Computed values

Compound	Symmetry	System	Method	Remark	Result
wurtzite gallium mononitride	-	pair made of Ge on the Ga site and Mn on the Ga site (Ge<sub>Ga</sub>–Mn<sub>Ga</sub>), net spin 3 μB at charge +2 and 4 μB at charge +1	DFT (r2SCAN)	the pair isn't bound at some charges; such values missed their lab check	emission bandwidth at 0 K for electron capture by a center of charge +2 0.46 eV
beta-Ga2O3	C2/m	Al on Ga's site next to a vacancy of O, on the Ga site with 6 O neighbours at a mean 2.00 Å and the O site with 3 Ga neighbours at a mean 1.87 Å, net spin 1 μB at charge +1 and 0 μB at charge 0, in a metastable form at charge +1	HISS	one charge is never the lowest (negative U); the pair isn't bound at some charges; such values missed their lab check	emission bandwidth at 0 K for electron capture by a center of charge +1 0.57 eV